Calculated properties

The (111) facet of Al₇Sr₈ (P2₁3) (top layer 3 Al, then 3 Sr and, on the other side, top layer 3 Al, then 3 Al and 3 Sr) was studied in r2SCAN, where its mean surface excess energy per unit area equals 0.66 J m⁻² and its average tensile surface stress (τ11 + τ22)/2 equals 0.1 N/m.
Within HSE06, interstitial Ge in post-perovskite MgGeO3 (Cmcm) (remark: further charges may be stable) is found to have a (+2/+4) transition level above the valence band of 2.30 eV, a (+2/+4) transition level below the conduction band of 2.43 eV, a (0/+2) transition level above the valence band of 3.87 eV and a (0/+2) transition level below the conduction band of 0.86 eV.
Zn on Mg's site in La2MgZnTe5 (Cmc21) (in the growth that favours it most) was studied in r2SCAN+rVV10 with HSE06 band edges, where its defect formation energy with EF halfway between the VBM and CBM equals 0.65 eV.
The (001) facet of FeSmSi (P4/nmm) (top layer Sm, then Si) was studied in r2SCAN (remark: 4f moments left out), where its sphere-integrated magnetic moment of the topmost iron atoms equals 2.28 Bohr magnetons.
Within r2SCAN+rVV10, the (100) facet of C₇H₉BrCuN (C2/c) (top layer 2 H, then 2 H and 2 C) is found to have an E_surf of 0.15 J m⁻².
Within HSE06, a phosphorus substitutional on molybdenum in molybdenite (molybdenum disulfide) (P6₃/mmc) (remark: further charges may be stable) is found to have an acceptor ionization energy (−1/0) of 0.44 eV and a (−1/0) acceptor level below the conduction band of 1.01 eV.
Within r2SCAN, an yttrium–hydrogen defect pair (Y_Ti–Hᵢ) in anatase (titanium dioxide) is found to have a pairing energy (isolated defects minus complex) for (Y_Ti–Hᵢ)[+1] from Y_Ti[0] + Hᵢ[+1] of 0.31 eV and a pairing energy (isolated defects minus complex) for (Y_Ti–Hᵢ)[0] from Y_Ti[−1] + Hᵢ[+1] of 0.39 eV.
Within r2SCAN, the (110) facet of HfPtBa₂O₆ (Fm3̄m) (top layer half a plane of O, then Ba₂PtHfO₂, from the bulk band edges) is found to have an E_vac − E_CBM of 3.73 eV.
Within r2SCAN, the (101̄) facet of MgTi₂O₁₀P₂ (P2₁/c) (top layer O, then O, O, half a plane of P, O, O and Ti) is found to have an occupied surface-state energy referenced to the valence band top of 1.23 eV, an energy separation of unfilled surface states below the conduction-band bottom of 0.21 eV and an azimuthally averaged tensile surface stress of 0.7 N/m.
Interstitial Li in PtO2 (P63mc) was studied in r2SCAN+rVV10 with HSE06 band edges (remark: further charges may be stable), where its (0/+1) donor level above the valence band equals 2.60 eV and its donor ionization energy (0/+1) equals 0.45 eV.
Within r2SCAN, the (001) facet of InPd₂ (Pnma) (top layer Pd, then In) is found to have an outward displacement of the outermost Pd atoms relative to the slab centre of -0.15 angstrom.
F on O's site next to Li on Ga's site in β-Ga2O3 (C2/m) was studied in HSE06, where its spin magnetic moment in the +1 charge state equals 2 Bohr magnetons, its spin magnetic moment in the 0 charge state equals 1 Bohr magnetons and its spin magnetic moment in the -1 charge state equals 0 Bohr magnetons.
Ba vacancy in BaSrZn2O2Se2 (P3m1) was studied in r2SCAN with HSE06 band edges, where its number of unpaired electrons (q = -1) equals 1 and its number of unpaired electrons (q = -2) equals 0.00.
A nitrogen–nitrogen defect pair (Nᵢ–Nᵢ) in aluminum nitride (AlN) was studied in PBE0 (remark: the host may rearrange around N_i–N_i(-4); N_i–N_i(-4) may not be converged), where its (−4/−2) transition level above the valence band equals 5.58 eV.
The (010) facet of potassium dodecafluoro-closo-dodecaborate (K₂B₁₂F₁₂) (C2/c) (top layer 2 F, then half a plane of K and 2 F, from the bulk band edges) was studied in r2SCAN, where its VBM depth below vacuum equals 6.24 eV.
Within r2SCAN, the (0001) facet of shandite SnInCo₃S₂ (top layer S, then Co₃Sn) is found to have a workfunction of 5.44 eV.